Formula & Symmetry & Case & Method & Result \\
\hline
In2GaAlO6 & P-6m2 & +2.25% uniaxial strain along [0001] & GGA-PBE & average volume per atom 11.9 Å3/atom \\
MoReS$_{4}$ & Pmma & uniaxial [010] strain of -1.5% & PBE+D3(BJ) & electronic DOS in a window of about ±0.4 eV centered on the Fermi energy 0.389 states/eV per atom; elastic strain energy 1.993 meV per atom; uniaxial tensile stress (negative in compression) -2.574 GPa \\